1. hydroxylated α-Al2O3(0001), with 5.1 terminal OH and 5.1 bridging OH per nm², reaction O-H* + SiMe3(NMe2) → O-SiMe3* + HNMe2 (first ligand exchange), 1.37 nm² cell: r²SCAN+rVV10 formed Si-O bond length in the final state (FS) 1.63 angstrom
2. hydrogenated amorphous silicon carbonitride (SiCN:H) with 39% H (modelled as Si36N22C28H54), reaction Si-C + HCl → Si-Cl + H-C of one molecule with one Si-C bond, mean over 3 typical bonds: r²SCAN+rVV10 (remark: this method missed its lab check on reaction energies; the glass is a bond-switching model; many such bonds gave no path) ΔE$_{rxn}$ (vs. free molecule + empty glass, negative = favourable) 0.37 eV